Relaxed structures from a DFT study of the reaction O-H* + Co(acac)3 → O-Co(acac)2* + Hacac (first ligand exchange) on α-cristobalite SiO2(101) with 4.9 single silanols per nm²

They can include metastable forms and reference structures, such as a clean host or a free molecule. Learned potentials proposed many of the starting structures, and made any amorphous part.

A slab (C10CoH29O68Si32), relaxed in r2SCAN+rVV10 with the first 40 atoms held:
140
Lattice="12.8567 0 0 -2.0524 12.6918 0 0 0 27.5" pbc="T T F"
H 7.08 2.814 6
H 3.353 5.987 6
H -0.375 9.16 6
H 8.755 12.333 6
H 1.73 0.184 6.474
H 10.859 3.357 6.474
H 7.132 6.53 6.474
H 3.405 9.703 6.474
O 5.86 1.102 7.332
O 2.133 4.275 7.332
O 11.262 7.448 7.332
O 7.535 10.621 7.332
Si 6.589 2.542 7.355
Si 2.862 5.715 7.355
Si -0.866 8.888 7.355
Si 8.264 12.061 7.355
Si 2.254 0.295 7.843
O 9.267 0.518 7.773
Si 11.383 3.467 7.843
O 5.539 3.691 7.773
Si 7.656 6.64 7.843
O 1.812 6.864 7.773
Si 3.929 9.813 7.843
O 10.941 10.037 7.773
O 0 2.816 7.898
O 9.129 5.989 7.898
O 5.402 9.162 7.898
O 1.675 12.335 7.898
Si 5.232 0.017 8.345
O 2.383 1.84 8.29
Si 1.505 3.19 8.345
O 11.512 5.013 8.29
Si 10.634 6.363 8.345
O 7.785 8.186 8.29
Si 6.907 9.536 8.345
O 4.058 11.358 8.29
O 7.806 2.577 8.414
O 4.078 5.75 8.414
O 0.351 8.923 8.414
O 9.481 12.096 8.414
Si 5.379 4.893 8.849
Si 9.103 1.716 8.86
O 10.405 2.674 8.865
O 6.681 5.849 8.864
Si 1.652 8.068 8.852
O 2.956 9.019 8.861
Si 10.783 11.237 8.857
O -0.78 12.201 8.86
O 5.224 0.693 9.807
O 1.504 3.831 9.823
O 10.64 6.983 9.835
O 6.943 10.195 9.814
O 5.191 4.326 10.35
O 1.473 7.494 10.35
O 8.911 1.146 10.369
O 10.62 10.653 10.355
Si 4.52 0.456 11.242
O -0.031 2.228 11.249
O 5.455 8.535 11.19
Si 6.247 9.946 11.237
O 1.677 11.744 11.189
Si 0.798 3.62 11.252
O 9.153 5.354 11.281
Si 9.954 6.767 11.273
O 3.541 1.696 11.585
O -0.189 4.863 11.562
O 8.947 7.992 11.586
O 5.211 11.143 11.555
Si 9.338 1.346 11.922
Si 5.612 4.568 11.892
Si 1.912 7.782 11.884
Si 11.083 10.899 11.895
O 10.813 0.775 12.219
O 7.071 3.954 12.212
O 5.745 6.136 12.247
O 3.38 7.164 12.188
O 2.035 9.342 12.218
O -0.311 10.328 12.215
O -1.716 12.48 12.219
O 5.729 0.486 12.328
O 9.417 2.914 12.304
Si 12.37 1.159 12.39
O 1.937 3.633 12.397
Si 8.627 4.315 12.414
O 11.098 6.794 12.42
Si 4.937 7.527 12.357
O 7.394 9.975 12.379
Si 1.253 10.756 12.439
Si -0.401 5.967 12.729
Si 8.73 9.126 12.725
Si 4.935 12.259 12.687
Si 3.275 2.79 12.751
O 4.527 3.823 12.827
O 0.842 6.995 12.819
O 9.996 10.121 12.824
O 8.282 0.526 12.858
O 5.235 8.246 13.794
O 1.61 11.514 13.775
O -0.196 1.82 13.854
O 8.876 4.987 13.884
H 0.728 1.772 14.145
H 6.158 8.218 14.088
O 8.376 8.401 14.147
H 4.791 10.474 14.082
O 4.533 11.413 14.067
O 2.935 2.104 14.173
H 9.794 4.97 14.186
O -0.685 5.22 14.154
H -0.321 4.333 14.261
H 8.746 7.523 14.292
H 3.572 1.441 14.519
H 6.274 2.914 14.566
H 2.878 7.123 14.77
O 2.854 9.591 15.13
O 5.002 0.637 15.194
Co 2.815 11.441 15.22
C 5.9 2.776 15.584
H 4.896 3.203 15.608
H 1.356 6.787 15.641
C 2.272 7.375 15.636
C 1.98 8.845 15.67
C 5.847 1.311 15.883
H 6.55 3.306 16.275
C 0.83 9.309 16.318
O 1.366 11.625 16.325
H 2.849 7.127 16.532
H -1.335 11.526 16.541
C 0.589 10.651 16.597
H 0.114 8.579 16.665
O 3.95 11.209 16.692
C 6.702 0.775 16.842
C 4.662 12.121 17.215
C -0.679 11.064 17.284
H 7.373 1.45 17.352
H -1.193 10.216 17.728
H 6.206 10.855 17.943
H -0.464 11.816 18.043
C 5.563 11.653 18.319
H 6.176 12.459 18.716
H 4.957 11.228 19.121

A slab (C10CoH29O68Si32, net moment 2 μB), relaxed in r2SCAN+rVV10 with the first 40 atoms held:
140
Lattice="12.8567 0 0 -2.0524 12.6918 0 0 0 27.5" pbc="T T F"
H 7.08 2.814 6
H 3.353 5.987 6
H -0.375 9.16 6
H 8.755 12.333 6
H 1.73 0.184 6.474
H 10.859 3.357 6.474
H 7.132 6.53 6.474
H 3.405 9.703 6.474
O 5.86 1.102 7.332
O 2.133 4.275 7.332
O 11.262 7.448 7.332
O 7.535 10.621 7.332
Si 6.589 2.542 7.355
Si 2.862 5.715 7.355
Si -0.866 8.888 7.355
Si 8.264 12.061 7.355
Si 2.254 0.295 7.843
O 9.267 0.518 7.773
Si 11.383 3.467 7.843
O 5.539 3.691 7.773
Si 7.656 6.64 7.843
O 1.812 6.864 7.773
Si 3.929 9.813 7.843
O 10.941 10.037 7.773
O 0 2.816 7.898
O 9.129 5.989 7.898
O 5.402 9.162 7.898
O 1.675 12.335 7.898
Si 5.232 0.017 8.345
O 2.383 1.84 8.29
Si 1.505 3.19 8.345
O 11.512 5.013 8.29
Si 10.634 6.363 8.345
O 7.785 8.186 8.29
Si 6.907 9.536 8.345
O 4.058 11.358 8.29
O 7.806 2.577 8.414
O 4.078 5.75 8.414
O 0.351 8.923 8.414
O 9.481 12.096 8.414
Si 9.105 1.719 8.855
O 10.406 2.677 8.864
Si 5.378 4.893 8.852
O 6.681 5.848 8.864
Si 1.652 8.066 8.853
O 2.954 9.02 8.861
Si 10.78 11.238 8.854
O -0.778 12.196 8.862
O 5.235 0.668 9.822
O 1.512 3.842 9.817
O 10.645 6.993 9.831
O 6.942 10.179 9.82
O 1.474 7.485 10.35
O 10.581 10.662 10.35
O 8.923 1.152 10.361
O 5.19 4.329 10.357
O 0.013 2.216 11.242
Si 0.817 3.622 11.249
O 5.426 8.553 11.223
Si 6.235 9.957 11.243
O 1.675 11.749 11.23
Si 4.547 0.448 11.267
O 9.139 5.373 11.259
Si 9.95 6.778 11.264
O 5.228 11.181 11.534
O 3.57 1.694 11.593
O -0.187 4.85 11.564
O 8.948 8.005 11.579
Si 9.36 1.373 11.906
Si 5.619 4.569 11.899
Si 1.905 7.768 11.888
Si 11.051 10.894 11.886
O 10.834 0.793 12.201
O 7.082 3.96 12.21
O 3.368 7.153 12.208
O 2.022 9.334 12.206
O -0.346 10.282 12.153
O -1.707 12.469 12.23
O 9.45 2.945 12.272
O 5.74 6.141 12.252
O 5.729 0.457 12.379
Si 12.392 1.16 12.386
O 1.967 3.652 12.382
Si 8.636 4.33 12.399
O 11.091 6.786 12.414
Si 4.923 7.527 12.38
O 7.377 9.971 12.391
Si 1.2 10.718 12.412
Si -0.411 5.956 12.726
Si 8.714 9.124 12.73
Si 4.983 12.265 12.712
O 8.299 0.582 12.842
Si 3.289 2.792 12.751
O 4.551 3.812 12.849
O 0.828 6.989 12.821
O 9.974 10.127 12.831
O -0.181 1.834 13.845
O 5.211 8.222 13.831
O 1.463 11.455 13.799
O 8.892 5.006 13.866
H 0.741 1.783 14.145
O -0.696 5.203 14.149
H 6.136 8.199 14.119
O 8.37 8.381 14.145
H 4.93 10.519 14.128
O 4.699 11.459 14.107
O 2.909 2.1 14.162
H -0.363 4.301 14.236
H 9.811 4.987 14.166
H 8.731 7.497 14.271
H 3.485 1.389 14.518
H 6.026 2.682 14.769
H 2.738 6.982 14.871
O 2.449 9.39 15.142
Co 2.428 11.24 15.331
O 4.697 0.44 15.38
H 1.213 6.528 15.678
C 2.106 7.149 15.74
C 5.668 2.542 15.793
H 4.685 3.01 15.846
C 1.745 8.602 15.856
C 5.563 1.076 16.073
H 6.355 3.034 16.477
H 2.662 6.861 16.636
O 0.906 11.342 16.58
C 0.714 8.98 16.721
O 3.681 10.935 16.691
C 6.408 0.49 17.017
C 0.327 10.296 17.005
H 0.163 8.18 17.196
H -1.69 10.902 17.23
C 4.393 11.816 17.277
H 7.095 1.131 17.548
H 6.118 10.685 17.76
C -0.88 10.537 17.867
C 5.355 11.264 18.285
H -1.214 9.635 18.376
H -0.661 11.32 18.592
H 5.838 12.048 18.863
H 4.83 10.577 18.95

A slab (C10CoH29O68Si32), relaxed in r2SCAN+rVV10 with the first 40 atoms held:
140
Lattice="12.8567 0 0 -2.0524 12.6918 0 0 0 27.5" pbc="T T F"
H 7.08 2.814 6
H 3.353 5.987 6
H -0.375 9.16 6
H 8.755 12.333 6
H 1.73 0.184 6.474
H 10.859 3.357 6.474
H 7.132 6.53 6.474
H 3.405 9.703 6.474
O 5.86 1.102 7.332
O 2.133 4.275 7.332
O 11.262 7.448 7.332
O 7.535 10.621 7.332
Si 6.589 2.542 7.355
Si 2.862 5.715 7.355
Si -0.866 8.888 7.355
Si 8.264 12.061 7.355
Si 2.254 0.295 7.843
O 9.267 0.518 7.773
Si 11.383 3.467 7.843
O 5.539 3.691 7.773
Si 7.656 6.64 7.843
O 1.812 6.864 7.773
Si 3.929 9.813 7.843
O 10.941 10.037 7.773
O 0 2.816 7.898
O 9.129 5.989 7.898
O 5.402 9.162 7.898
O 1.675 12.335 7.898
Si 5.232 0.017 8.345
O 2.383 1.84 8.29
Si 1.505 3.19 8.345
O 11.512 5.013 8.29
Si 10.634 6.363 8.345
O 7.785 8.186 8.29
Si 6.907 9.536 8.345
O 4.058 11.358 8.29
O 7.806 2.577 8.414
O 4.078 5.75 8.414
O 0.351 8.923 8.414
O 9.481 12.096 8.414
Si 5.379 4.893 8.849
Si 9.103 1.716 8.86
O 10.405 2.674 8.866
O 6.681 5.848 8.864
Si 1.652 8.068 8.852
O 2.956 9.019 8.861
Si 10.783 11.237 8.857
O -0.78 12.201 8.86
O 5.224 0.693 9.807
O 1.505 3.83 9.824
O 10.641 6.982 9.836
O 6.944 10.195 9.814
O 5.19 4.326 10.35
O 1.473 7.493 10.35
O 8.91 1.147 10.369
O 10.62 10.653 10.355
Si 4.52 0.455 11.242
O -0.03 2.226 11.249
O 5.458 8.532 11.189
Si 6.249 9.944 11.238
O 1.677 11.743 11.187
Si 0.799 3.619 11.253
O 9.156 5.351 11.28
Si 9.955 6.764 11.273
O 3.541 1.694 11.586
O -0.189 4.861 11.562
O 8.948 7.988 11.586
O 5.211 11.139 11.557
Si 9.337 1.345 11.923
Si 5.612 4.566 11.891
Si 1.914 7.781 11.883
Si 11.083 10.898 11.895
O 10.813 0.773 12.217
O 7.072 3.952 12.208
O 5.746 6.134 12.248
O 3.381 7.163 12.187
O 2.036 9.34 12.217
O -0.311 10.327 12.214
O -1.717 12.478 12.222
O 5.729 0.484 12.328
O 9.417 2.912 12.308
Si 12.37 1.157 12.39
O 1.938 3.632 12.397
Si 8.626 4.313 12.414
O 11.099 6.792 12.42
Si 4.939 7.525 12.356
O 7.395 9.972 12.379
Si 1.253 10.755 12.438
Si -0.399 5.965 12.73
Si 8.731 9.123 12.726
Si 4.935 12.257 12.687
Si 3.276 2.789 12.751
O 4.528 3.82 12.827
O 0.843 6.994 12.819
O 9.997 10.117 12.824
O 8.283 0.523 12.858
O 5.237 8.245 13.793
O 1.611 11.512 13.774
O -0.199 1.819 13.854
O 8.872 4.989 13.882
H 0.724 1.77 14.148
H 6.16 8.217 14.087
O 8.379 8.396 14.147
H 4.789 10.47 14.082
O 4.532 11.41 14.068
O 2.935 2.103 14.174
H 9.789 4.971 14.188
O -0.68 5.218 14.156
H -0.322 4.328 14.258
H 8.739 7.513 14.285
H 3.571 1.439 14.519
H 6.268 2.914 14.574
H 2.901 7.121 14.773
O 2.86 9.587 15.124
O 5.002 0.634 15.195
Co 2.818 11.437 15.218
C 5.895 2.773 15.591
H 4.892 3.199 15.617
H 1.371 6.779 15.626
C 2.285 7.369 15.634
C 1.991 8.838 15.668
C 5.845 1.308 15.887
H 6.545 3.303 16.283
C 0.843 9.299 16.322
O 1.37 11.617 16.325
H 2.853 7.119 16.535
C 0.599 10.639 16.604
H -1.338 11.488 16.564
H 0.131 8.566 16.674
O 3.954 11.204 16.691
C 6.699 0.771 16.847
C 4.661 12.117 17.217
C -0.664 11.047 17.303
H 7.368 1.447 17.359
H -1.159 10.198 17.768
H 6.204 10.851 17.949
H -0.447 11.813 18.047
C 5.561 11.65 18.323
H 6.173 12.456 18.72
H 4.953 11.225 19.124

A slab (C10CoH29O68Si32, net moment 2 μB), relaxed in r2SCAN+rVV10 with the first 40 atoms held:
140
Lattice="12.8567 0 0 -2.0524 12.6918 0 0 0 27.5" pbc="T T F"
H 7.08 2.814 6
H 3.353 5.987 6
H -0.375 9.16 6
H 8.755 12.333 6
H 1.73 0.184 6.474
H 10.859 3.357 6.474
H 7.132 6.53 6.474
H 3.405 9.703 6.474
O 5.86 1.102 7.332
O 2.133 4.275 7.332
O 11.262 7.448 7.332
O 7.535 10.621 7.332
Si 6.589 2.542 7.355
Si 2.862 5.715 7.355
Si -0.866 8.888 7.355
Si 8.264 12.061 7.355
Si 2.254 0.295 7.843
O 9.267 0.518 7.773
Si 11.383 3.467 7.843
O 5.539 3.691 7.773
Si 7.656 6.64 7.843
O 1.812 6.864 7.773
Si 3.929 9.813 7.843
O 10.941 10.037 7.773
O 0 2.816 7.898
O 9.129 5.989 7.898
O 5.402 9.162 7.898
O 1.675 12.335 7.898
Si 5.232 0.017 8.345
O 2.383 1.84 8.29
Si 1.505 3.19 8.345
O 11.512 5.013 8.29
Si 10.634 6.363 8.345
O 7.785 8.186 8.29
Si 6.907 9.536 8.345
O 4.058 11.358 8.29
O 7.806 2.577 8.414
O 4.078 5.75 8.414
O 0.351 8.923 8.414
O 9.481 12.096 8.414
Si 9.105 1.719 8.855
O 10.406 2.677 8.864
Si 5.378 4.893 8.852
O 6.681 5.848 8.864
Si 1.652 8.066 8.852
O 2.954 9.02 8.861
Si 10.78 11.238 8.854
O -0.778 12.196 8.862
O 5.236 0.668 9.822
O 1.512 3.842 9.817
O 10.645 6.993 9.831
O 6.942 10.179 9.82
O 1.475 7.485 10.35
O 10.581 10.662 10.35
O 8.923 1.152 10.361
O 5.19 4.329 10.357
O 0.013 2.216 11.242
Si 0.817 3.622 11.249
O 5.426 8.552 11.223
Si 6.235 9.957 11.243
O 1.676 11.748 11.23
Si 4.547 0.448 11.267
O 9.139 5.374 11.259
Si 9.95 6.778 11.264
O 5.228 11.181 11.535
O 3.57 1.694 11.593
O -0.187 4.85 11.564
O 8.948 8.005 11.579
Si 9.361 1.373 11.906
Si 5.619 4.569 11.899
Si 1.906 7.767 11.887
Si 11.052 10.894 11.886
O 10.834 0.793 12.201
O 7.082 3.959 12.209
O 3.368 7.153 12.207
O 2.023 9.334 12.206
O -0.346 10.282 12.153
O -1.707 12.469 12.23
O 9.451 2.945 12.272
O 5.74 6.14 12.252
O 5.729 0.457 12.379
Si 12.392 1.159 12.386
O 1.967 3.652 12.382
Si 8.636 4.329 12.399
O 11.091 6.786 12.414
Si 4.924 7.526 12.38
O 7.378 9.971 12.391
Si 1.2 10.718 12.411
Si -0.411 5.956 12.727
Si 8.714 9.124 12.73
Si 4.983 12.266 12.712
O 8.3 0.582 12.842
Si 3.289 2.792 12.751
O 4.551 3.812 12.849
O 0.828 6.989 12.821
O 9.974 10.127 12.832
O -0.181 1.834 13.845
O 5.211 8.221 13.831
O 1.464 11.455 13.799
O 8.892 5.005 13.866
H 0.741 1.783 14.145
O -0.696 5.203 14.149
H 6.136 8.199 14.119
O 8.37 8.382 14.145
H 4.93 10.519 14.129
O 4.699 11.459 14.108
O 2.909 2.1 14.162
H -0.362 4.302 14.236
H 9.811 4.986 14.166
H 8.733 7.498 14.272
H 3.484 1.389 14.518
H 6.022 2.683 14.773
H 2.736 6.98 14.866
O 2.451 9.389 15.141
Co 2.427 11.239 15.331
O 4.695 0.44 15.381
H 1.216 6.525 15.681
C 2.108 7.149 15.737
C 5.665 2.543 15.797
H 4.681 3.01 15.849
C 1.744 8.601 15.852
C 5.56 1.076 16.076
H 6.351 3.034 16.481
H 2.67 6.864 16.631
O 0.903 11.34 16.578
C 0.709 8.977 16.712
O 3.679 10.935 16.692
C 6.403 0.491 17.021
C 0.322 10.293 16.997
H 0.156 8.177 17.184
H -1.695 10.9 17.215
C 4.389 11.816 17.281
H 7.088 1.132 17.555
H 6.123 10.699 17.763
C -0.889 10.533 17.855
C 5.35 11.265 18.29
H -1.226 9.63 18.36
H -0.673 11.314 18.583
H 4.829 10.566 18.945
H 5.821 12.049 18.878

A slab (C10CoH29O68Si32), relaxed in r2SCAN+rVV10 with the first 40 atoms held:
140
Lattice="12.8567 0 0 -2.0524 12.6918 0 0 0 27.5" pbc="T T F"
H 7.08 2.814 6
H 3.353 5.987 6
H -0.375 9.16 6
H 8.755 12.333 6
H 1.73 0.184 6.474
H 10.859 3.357 6.474
H 7.132 6.53 6.474
H 3.405 9.703 6.474
O 5.86 1.102 7.332
O 2.133 4.275 7.332
O 11.262 7.448 7.332
O 7.535 10.621 7.332
Si 6.589 2.542 7.355
Si 2.862 5.715 7.355
Si -0.866 8.888 7.355
Si 8.264 12.061 7.355
Si 2.254 0.294 7.843
O 9.266 0.518 7.774
Si 11.383 3.467 7.843
O 5.539 3.691 7.774
Si 7.656 6.64 7.843
O 1.812 6.864 7.774
Si 3.929 9.813 7.843
O 10.942 10.037 7.774
O 0 2.816 7.898
O 9.129 5.989 7.898
O 5.402 9.162 7.898
O 1.675 12.335 7.898
Si 5.232 0.017 8.345
O 2.383 1.84 8.29
Si 1.505 3.19 8.345
O 11.512 5.013 8.29
Si 10.634 6.363 8.345
O 7.785 8.186 8.29
Si 6.907 9.536 8.345
O 4.058 11.358 8.29
O 7.806 2.577 8.414
O 4.078 5.75 8.414
O 0.351 8.923 8.414
O 9.48 12.096 8.414
Si 10.779 11.238 8.843
Si 9.104 1.718 8.851
O 10.408 2.674 8.865
Si 5.374 4.889 8.863
O 6.682 5.84 8.868
Si 1.649 8.073 8.865
O 2.964 9.009 8.86
O -0.78 12.2 8.865
O 5.279 0.691 9.801
O 1.534 3.836 9.822
O 10.64 6.975 9.841
O 6.957 10.143 9.834
O 8.915 1.133 10.344
O 10.573 10.631 10.321
O 5.162 4.339 10.377
O 1.43 7.599 10.397
O 1.882 11.578 11.12
Si 4.648 0.328 11.239
O 0.039 2.221 11.261
Si 0.88 3.602 11.268
O 9.24 5.311 11.321
Si 10.007 6.74 11.304
O 5.58 8.428 11.295
Si 6.327 9.869 11.287
O 3.574 1.494 11.594
O -0.085 4.831 11.641
O 5.279 11.048 11.612
O 8.989 7.938 11.666
Si -1.725 10.85 11.821
Si 9.407 1.307 11.875
Si 5.638 4.471 11.922
Si 1.93 7.802 11.932
O -0.252 10.258 12.008
O 10.891 0.711 12.092
O 7.126 3.883 12.112
O 3.395 7.135 12.073
O -1.638 12.429 12.166
O 5.846 0.409 12.317
Si 12.434 1.098 12.329
O 9.494 2.867 12.289
O 2.067 3.543 12.371
Si 8.668 4.251 12.409
O 5.678 6.007 12.415
O 11.182 6.771 12.416
Si 4.937 7.443 12.418
O 7.494 9.934 12.403
Si 1.255 10.754 12.403
O 2.061 9.324 12.452
Si 3.351 2.623 12.703
Si 5.059 12.188 12.737
O 8.407 0.472 12.827
Si -0.335 5.951 12.785
Si 8.829 9.103 12.787
O 10.113 10.081 12.817
O 4.647 3.569 12.861
O 0.907 6.972 12.885
O 1.412 11.697 13.648
O -0.103 1.715 13.817
O 8.781 4.859 13.91
O 5.18 8.088 13.894
H 4.942 9.016 14.03
O 2.888 1.869 14.126
O 4.796 11.433 14.149
O -0.625 5.219 14.215
H 9.648 5.162 14.202
H 1.948 2.069 14.274
H -0.379 4.292 14.288
O 8.694 8.498 14.287
H 0.223 1.022 14.431
H 6.925 2.236 14.39
H 7.863 8.051 14.48
H 4.041 11.819 14.629
H 9.663 11.898 14.708
O 5.004 0.563 15.142
O -0.727 12.481 15.105
Co 3.186 0.097 15.155
C 6.91 1.898 15.43
H 7.547 1.014 15.485
C -1.274 11.408 15.543
C 10.086 11.412 15.587
H 9.685 10.404 15.658
C 5.502 1.547 15.792
H 2.003 8.629 15.985
C -0.565 10.312 16.025
H 7.309 2.687 16.062
O 1.579 11.333 16.174
H -1.121 9.416 16.258
C 0.802 10.33 16.305
H 9.776 11.983 16.468
O 2.769 1.11 16.67
C 4.827 2.28 16.766
C 1.479 9.098 16.823
C 3.527 1.997 17.18
H 0.767 8.385 17.23
H 5.357 3.084 17.254
H 2.225 9.365 17.57
H 2.088 3.381 17.905
C 2.905 2.773 18.302
H 3.623 3.423 18.795
H 2.47 2.082 19.024

A slab (C10CoH29O68Si32, net moment 2 μB), relaxed in r2SCAN+rVV10 with the first 40 atoms held:
140
Lattice="12.8567 0 0 -2.0524 12.6918 0 0 0 27.5" pbc="T T F"
H 7.08 2.814 6
H 3.353 5.987 6
H -0.375 9.16 6
H 8.755 12.333 6
H 1.73 0.184 6.474
H 10.859 3.357 6.474
H 7.132 6.53 6.474
H 3.405 9.703 6.474
O 5.86 1.102 7.332
O 2.133 4.275 7.332
O 11.262 7.448 7.332
O 7.535 10.621 7.332
Si 6.589 2.542 7.355
Si 2.862 5.715 7.355
Si -0.866 8.888 7.355
Si 8.264 12.061 7.355
Si 2.254 0.294 7.843
O 9.266 0.518 7.774
Si 11.383 3.467 7.843
O 5.539 3.691 7.774
Si 7.656 6.64 7.843
O 1.812 6.864 7.774
Si 3.929 9.813 7.843
O 10.942 10.037 7.774
O 0 2.816 7.898
O 9.129 5.989 7.898
O 5.402 9.162 7.898
O 1.675 12.335 7.898
Si 5.232 0.017 8.345
O 2.383 1.84 8.29
Si 1.505 3.19 8.345
O 11.512 5.013 8.29
Si 10.634 6.363 8.345
O 7.785 8.186 8.29
Si 6.907 9.536 8.345
O 4.058 11.358 8.29
O 7.806 2.577 8.414
O 4.078 5.75 8.414
O 0.351 8.923 8.414
O 9.48 12.096 8.414
Si 10.778 11.236 8.841
Si 9.106 1.717 8.854
O 10.407 2.676 8.864
Si 5.377 4.892 8.858
O 6.682 5.844 8.866
Si 1.649 8.07 8.858
O 2.958 9.015 8.862
O -0.78 12.197 8.865
O 5.251 0.675 9.818
O 1.514 3.831 9.824
O 10.64 6.994 9.833
O 6.968 10.162 9.823
O 10.565 10.605 10.308
O 8.941 1.133 10.353
O 5.179 4.344 10.369
O 1.442 7.556 10.378
O 1.778 11.68 11.208
Si 4.608 0.403 11.273
O 0.038 2.252 11.333
Si 0.873 3.636 11.282
O 9.25 5.34 11.318
Si 10 6.775 11.294
O 5.507 8.516 11.268
Si 6.302 9.927 11.265
O 5.29 11.147 11.547
O 3.59 1.611 11.636
O -0.107 4.869 11.623
O 8.968 7.968 11.638
Si -1.751 10.838 11.811
Si 9.421 1.331 11.888
Si 5.674 4.531 11.902
Si 1.947 7.776 11.906
O -0.287 10.213 12.017
O 10.897 0.725 12.148
O 7.147 3.914 12.107
O 3.408 7.116 12.083
O -1.632 12.42 12.109
O 9.52 2.896 12.268
O 5.757 6.087 12.33
O 5.8 0.429 12.369
Si 12.456 1.087 12.364
O 2.063 3.641 12.375
Si 8.689 4.274 12.406
O 11.177 6.83 12.404
Si 4.949 7.482 12.391
O 2.081 9.321 12.353
O 7.455 9.956 12.398
Si 1.217 10.703 12.394
Si 5.051 12.23 12.723
O 8.381 0.535 12.84
Si 3.364 2.753 12.755
Si -0.352 5.99 12.768
Si 8.79 9.118 12.772
O 10.07 10.103 12.812
O 4.66 3.708 12.867
O 0.911 6.989 12.877
O 1.393 11.502 13.754
O -0.025 1.606 13.872
O 8.817 4.874 13.909
O 5.211 8.107 13.871
H 4.977 9.033 14.024
O 4.817 11.403 14.101
O 3.025 2.076 14.209
H 9.698 5.132 14.204
O -0.678 5.273 14.198
O 8.645 8.492 14.262
H 0.283 0.865 14.438
H 2.07 2.094 14.362
H -0.273 4.417 14.362
H 7.817 8.031 14.435
H 4.032 11.698 14.601
H 9.477 11.898 14.645
H 6.795 1.901 14.819
O -0.872 12.126 15.095
Co 1.015 12.294 15.333
O 4.893 0.072 15.473
C -1.578 11.155 15.559
C 9.8 11.392 15.554
H 9.248 10.461 15.659
H 7.412 0.571 15.785
C 6.77 1.451 15.817
H 1.201 7.888 15.996
C 5.355 1.071 16.12
C -1.069 9.973 16.081
H 11.077 9.182 16.277
C 0.279 9.74 16.402
O 1.201 10.608 16.354
H 9.566 12.046 16.4
H 7.153 2.176 16.53
O 2.548 0.719 16.717
C 0.699 8.369 16.841
C 4.621 1.816 17.047
H -0.146 7.75 17.133
C 3.282 1.584 17.315
H 5.122 2.617 17.57
H 1.422 8.443 17.653
H 1.73 2.913 17.887
C 2.559 2.381 18.357
H 3.214 3.093 18.852
H 2.128 1.701 19.094

A slab (C10CoH29O68Si32), relaxed in r2SCAN+rVV10 with the first 40 atoms held:
140
Lattice="12.8567 0 0 -2.0524 12.6918 0 0 0 27.5" pbc="T T F"
H 7.08 2.814 6
H 3.353 5.987 6
H -0.375 9.16 6
H 8.755 12.333 6
H 1.73 0.184 6.474
H 10.859 3.357 6.474
H 7.132 6.53 6.474
H 3.405 9.703 6.474
O 5.86 1.102 7.332
O 2.133 4.275 7.332
O 11.262 7.448 7.332
O 7.535 10.621 7.332
Si 6.589 2.542 7.355
Si 2.862 5.715 7.355
Si -0.866 8.888 7.355
Si 8.264 12.061 7.355
Si 2.254 0.294 7.843
O 9.266 0.518 7.774
Si 11.383 3.467 7.843
O 5.539 3.691 7.774
Si 7.656 6.64 7.843
O 1.812 6.864 7.774
Si 3.929 9.813 7.843
O 10.942 10.037 7.774
O 0 2.816 7.898
O 9.129 5.989 7.898
O 5.402 9.162 7.898
O 1.675 12.335 7.898
Si 5.232 0.017 8.345
O 2.383 1.84 8.29
Si 1.505 3.19 8.345
O 11.512 5.013 8.29
Si 10.634 6.363 8.345
O 7.785 8.186 8.29
Si 6.907 9.536 8.345
O 4.058 11.358 8.29
O 7.806 2.577 8.414
O 4.078 5.75 8.414
O 0.351 8.923 8.414
O 9.48 12.096 8.414
Si 10.777 11.238 8.849
Si 9.103 1.718 8.859
O 10.408 2.672 8.865
Si 5.377 4.896 8.857
O 6.684 5.844 8.865
Si 1.649 8.068 8.85
O 2.956 9.016 8.864
O -0.776 12.192 8.865
O 5.281 0.644 9.829
O 1.508 3.8 9.842
O 10.657 6.992 9.829
O 6.977 10.17 9.817
O 10.563 10.656 10.339
O 8.902 1.166 10.365
O 5.167 4.376 10.375
O 1.429 7.518 10.352
O 5.521 8.478 11.214
Si 6.282 9.911 11.24
O 1.741 11.661 11.198
Si 4.612 0.368 11.267
O 0.055 2.153 11.298
Si 0.862 3.561 11.301
O 9.232 5.303 11.26
Si 10.013 6.728 11.277
O 5.239 11.107 11.505
O 3.609 1.591 11.594
O 8.977 7.918 11.627
O -0.129 4.783 11.661
Si 9.344 1.31 11.918
Si 5.643 4.55 11.914
Si 1.946 7.711 11.873
Si 11.064 10.844 11.865
O 3.418 7.08 12.034
O 10.825 0.703 12.143
O 7.119 3.929 12.109
O -0.317 10.231 12.058
O 2.073 9.27 12.297
Si 1.216 10.64 12.347
O -1.704 12.404 12.274
O 5.74 0.325 12.42
Si 12.368 1.091 12.399
O 9.44 2.866 12.368
O 2.034 3.533 12.418
Si 8.668 4.28 12.389
O 5.757 6.097 12.387
O 11.174 6.747 12.397
Si 4.942 7.494 12.371
O 7.436 9.93 12.377
O 8.306 0.479 12.836
Si 3.373 2.691 12.758
Si -0.341 5.929 12.795
O 0.923 6.93 12.846
Si 8.749 9.063 12.751
O 10.038 10.04 12.828
Si 5.007 12.122 12.757
O 4.615 3.726 12.854
O 5.141 8.225 13.813
O 1.34 11.382 13.788
O 12.512 1.712 13.896
O 8.952 4.93 13.86
H 4.94 9.179 13.856
H 8.753 5.865 13.994
O 4.794 11.19 14.04
H 0.525 2.045 14.149
H 3.317 0.98 14.162
O 3.11 1.925 14.172
O 8.506 8.339 14.192
O -0.508 5.294 14.276
H 11.499 4.874 14.445
H 2.119 11.234 14.356
H 7.609 8.441 14.529
H 9.243 11.643 14.55
H 7 3.008 14.975
C 9.035 11.866 15.6
O 6.775 11.272 15.689
C 7.596 12.241 15.726
O 6.906 0.578 15.816
C 9.271 0.896 15.837
C 7.954 1.328 15.842
H 10.052 1.642 15.83
H 8.492 3.409 15.847
C 7.606 2.782 15.855
Co 4.958 11.475 15.85
H 9.692 12.676 15.907
O 3.089 11.321 15.974
H 9.235 10.955 16.164
H 0.629 12.385 16.214
H 0.607 10.645 16.38
H 6.992 3 16.731
C 0.925 11.565 16.873
C 2.412 11.566 17.035
O 5.236 11.435 17.69
H 0.418 11.67 17.828
C 2.975 11.801 18.289
C 4.337 11.667 18.562
H 2.308 12.008 19.112
C 4.84 11.75 19.972
H 5.634 12.496 20.027
H 5.282 10.791 20.249
H 4.049 11.999 20.675
